DFT results

La3AuS6 [P-1] was studied in HSE, where its calculated minimum direct band gap equals 1.843 eV.